Computed values

the Al₄Ni₂RhIr (112̄0) surface (space group R3̄m, rhombohedral) (film thickness 10.4 Å) was studied in LDA, where its workfunction equals 5.10 eV.

Within r²SCAN+D3(BJ)-ATM, a 2D form of HfSTe is found to have a workfunction of 4.98 eV.

Within HSE06, the (100) surface of Mg2HfGa5 (space group I4/mmm) (10.0 Å film) is found to have a workfunction of 3.96 eV.

the Rh₂LaSi₂N (100) surface (space group I4/mmm, tetragonal) (film thickness 4.0 Å) was studied in WC (remark: doubtful), where its workfunction equals 3.91 eV.

the Pd₂P (111) surface (space group Fm3̄m, cubic) (film thickness 19.6 Å) was studied in r2SCAN, where its workfunction equals 4.36 eV.

Within HISS, the Au₂LaCa₂ (100) surface (space group P4/mbm, tetragonal) (film thickness 11.8 Å) is found to have a workfunction of 2.98 eV.

The (100) surface of Ba3AuAg3 (space group C2/m) (11.2 Å film) was studied in optB88-vdW, where its workfunction equals 2.61 eV.

The (100) surface of Zr4N5 (space group I4/m) (14.4 Å film) was studied in LDA, where its workfunction equals 2.81 eV.

A (001) film of Sc2TaNbGe2 (about 15 Å thick, with Ti for the outermost Sc) was studied in HISS (remark: doubtful: the result may owe much to the strain of another method's geometry), where its workfunction equals 3.94 eV.

The (10-10) surface of Y3Pd2Zn (space group P-3m1) (4.3 Å film) was studied in HSE06, where its workfunction equals 2.95 eV.

the InRh₃Mg₂ (010) surface (space group Cmmm, orthorhombic) (film thickness 13.2 Å) was studied in PBEsol, where its workfunction equals 4.38 eV.

the C54 Al₂Ru (010) surface (film thickness 6.0 Å) was studied in TASK, where its workfunction equals 4.65 eV.

Within r2SCAN, the CrRbSe₂ (112̄0) surface (space group R3m, rhombohedral) (film thickness 3.8 Å) is found to have a workfunction of 3.51 eV.

A sheet of ZrTi3Se8 (space group R-3m) (2 layers) was studied in r²SCAN+rVV10, where its workfunction equals 5.51 eV.

Within optB88-vdW, the (110) surface of Mn2Au3Al (space group P4mm) (4.8 Å film) is found to have a workfunction of 4.76 eV.

The (001) surface of Sr5Ca2 (space group C2/c) (10.6 Å film) was studied in PBEsol, where its workfunction equals 2.58 eV.